We ran DFT-r2SCAN on the barium calcium platinum oxide BaCaPt2O6 in No. 38 (remark: doubtful) and found that its electron effective mass m* is 1.16 m_e.